Simulation summary

LiAlH4 (Pnma) was studied in r2SCAN, where its total releasable H<sub>2</sub> content by weight equals 10.62 %. Within r2SCAN, K<sub>2</sub>GeH<sub>6</sub> (Fm-3m) is found to have a total releasable H<sub>2</sub> content by weight of 3.86 %.